First-principles data

[optB88-vdW//rev-vdW-DF2] decomposition of chemisorbed or physisorbed ScBr₂ to surface-bound ScBr and Br on Al/Sc-terminated Al₃Sc(111) (remark: this method puts whole depositions too far uphill): reaction energy with each species adsorbed separately = 0.88 eV
[B3LYP-D4/C-PCM] 2nd intermediate in Si-O cleavage with H₂F₃⁻(aq) as the etching species and the Si(OSiH₃)F₂-OSiH₃ cluster standing in for SiO₂, 3 further explicit waters, etchant at 1 mol/L, associative path; at this point: adduct: Si–O(leaving group) distance = 1.803 Å
[r2SCAN] initially bare Si(100), with buckled dimers (p(2×2)), then modified (added HBr: 1.7 per nm²), recoil ejection of Br from the surface, kick along the outward normal to the Br atom, which has 1 Br-Si bond to the surface and is outermost, 1.18 nm² cell at 0 K (remark: this method missed its lab check on differences between elements' cohesive energies): rigid dissociation energy for loss of neutral Br (no atoms relaxed) = 3.64 eV
[DD-PBE0] one N atom replacing one O atom in a-InGaZnO₄ cooled at a rate of 3 K ps⁻¹, O site with bonds of 1.88 Å to Ga, 2.02 and 2.10 Å to Zn and 2.29 Å to In before substitution (remark: a learned potential made the glass; not checked against measurements, and a related check on crystals missed; one site in one model; includes a lasting rearrangement of the glass): charge-state transition level (-/+) under the CBM = 0.94 eV, charge-state transition level (-/+) referenced to the VBM = 2.58 eV
[r2SCAN+rVV10] TiN (100), bare, bis(ethylcyclopentadienyl)ruthenium adsorbed on a full inhibitor layer of hexamethyldisilazane (bound by SiMe3(NHSiMe3) → Si2C6H18N* + ½ H2; 1.7 per nm²), less one molecule per cell,, 1.78 nm² supercell: shortest adsorbate–surface C–Ti distance (C of the adsorbate, Ti of the surface) = 2.87 Å, precursor Ru height relative to the top of the undisturbed layer (highest heavy atom) = -0.3 Å, net Bader charge of the adsorbed molecule = -0.04 e
[r2SCAN on r2SCAN+rVV10 geometries] amorphous Si4O5N2, one NH3 molecule (remark: not checked against measurements; a learned potential made the glass; in some cells a lower path may be missing, or one of the path's saddles is unconfirmed, so the barrier may be too low): median Ea for permeation (highest transition state on the easiest route through the glass vs. the free gas, n = 5 cells) = 1.19 eV, median Ea for diffusion (highest transition state on the easiest route through the glass vs. the most stable site, n = 5 cells) = 2.10 eV
[PBE0-D3(BJ)//ωB97X-D3(BJ)] gas-phase dissociative ionization e⁻ + IrMe(CO)2 → IrMe(CO) + CO⁺ + 2 e⁻ (remark: not checked against measurements): minimum energy thermochemically required for the reaction at 0 K = 16.16 eV
[binary-encounter-Bethe (BEB) theory on Hartree-Fock orbitals with an ωB97M-V threshold] gaseous Mo(CO)(PH3), name: carbonyl(phosphine)molybdenum (remark: not checked against measurements; Hartree-Fock's electronic state may differ from DFT's; a ground state's spin is unsure): peak electron-impact TICS = 14.3 Å², electron energy at the peak of the ionisation cross section = 68 eV
[rev-vdW-DF2] the reaction CH3O* → CH3* + O* on Al-terminated Al3Ta(110) (remark: a structure isn't fully relaxed): transition-state C–O bond length for the bond being broken = 2.21 Å, magnitude of the TS imaginary frequency with the slab atoms held fixed = 340 cm^-1, q_ads(TS), net Bader charge = -1.53 e, ZPE correction to Ea,fwd = -0.14 eV
[r2SCAN+rVV10] β-Si₃N₄(0001) with 6.0 × 10^14 cm⁻² NH₂ and 6.0 × 10^14 cm⁻² NH, etch step (*N)SiF3 + H2O(g) + H2O(g) → *NH + H2O(g) + SiF3(OH)(g) (H2O breaking the last Si-N back bond, with a second H2O as the proton's relay; once the site has reacted with 2 HF; the site also has a dative bond), 1.50 nm² surface cell (remark: this method missed its lab check on barriers; a higher saddle may lie on the way; other bonds change too; the reference surface relaxed to a lower form): Ea from the adsorbed state = 0.98 eV, energy of the TS referenced to the separated reactants = -0.21 eV
[rev-vdW-DF2//r2SCAN+rVV10] a-SiO₂ with 4.1 F atoms/nm², etch step (*O)SiF3 + HF(g) + NH3(g) → *OH + NH3(g) + SiF4(g) (HF breaking the last Si-O back bond, with NH3 as the proton's relay; once the site has reacted with 1 HF), initial d(Si-F) = 1.56, 1.57, 1.57 Å and d(Si-O) = 1.61 Å at the reacting Si, 1.61 Å bond broken, cell area 1.45 nm² (remark: r2SCAN+rVV10 missed its lab check on barriers; a barrierless path may exist; a higher saddle may lie on the way; a lower adsorbed state, with the proton already passed, may exist; one patch of a glass that a learned potential made; one site of one small amorphous model; the saddle covers only a later part of the step; the surface is metastable, as it has a lower form): Ea (from the adsorbed state) = 0.09 eV, effective barrier (largest energy rise from an earlier to a later state along the pathway, including desorption) = 1.04 eV
[LAK + Boltzmann transport with a constant relaxation time] YNiB₄ [I4/mmm, #139], r²SCAN geometry (remark: the same calculation in r2SCAN missed its lab check on Hall coefficients for a constant mean free path; a component's sign depends on the scattering that is assumed): ordinary Hall coefficient for B ∥ a and ωcτ ≪ 1 at 295 K (RH < 0 for electrons) = 2.33 ×10⁻¹⁰ m³/C, initial slope dρ_H/dB of the ordinary Hall resistivity at 295 K for B ∥ c (negative if electron-like) = -13.5 ×10⁻¹⁰ m³/C, orientationally averaged weak-field ordinary Hall coefficient at 295 K = -2.94 ×10⁻¹⁰ m³/C